Calculated properties

With LDA on r2SCAN+rVV10 geometries, we obtain for a T-phase (P42/nmc) ZrO2 (112) film with 8 layers of metal ions and vacuum on both sides (planes indexed using lattice constants 3.6, 3.6, 5.2 Å, after adsorption of 1 H2O on each face of the 37 Å² cell) (remark: the same calculation in r2SCAN+rVV10 missed its lab check; the bare film is only metastable; it may have no barrier to the lower form; only metastable) an energy change from the bare film (per H2O taken up, negative if favorable) of -2.468 eV.
With r2SCAN on r2SCAN+rVV10 geometries, we obtain for a vacuum-separated HfO2 (011) slab containing 8 cation planes and constructed from the non-centrosymmetric orthorhombic structure (space group Pca2_1) (polar c direction, ε∥ = -3% (biaxial), each 35 Å² cell carrying 1 extra OH⁻ on its positive surface and 1 extra H⁺ on its negative surface) (remark: not checked against measurements; the bare film is only metastable; it may have no barrier to the lower form; only metastable) an energy change from the bare film (per pair of charges put on the faces, taking up H2O, negative if favorable) of -4.463 eV.
With r2SCAN+rVV10, we obtain for a vacuum-separated Hf0.5Zr0.5O2 (101) slab containing 8 cation planes and constructed from the non-centrosymmetric orthorhombic structure (space group Pca2_1) (P ∥ c, Hf/Zr layer-ordered, ε = +1.5% biaxial, 1 OH⁻ on the +P face and 1 H⁺ on the −P face per 38 Å²) (remark: not checked against measurements; the bare film is only metastable) an energy change from the bare film (per pair of charges put on the faces, taking up H2O, negative if favorable) of -2.891 eV.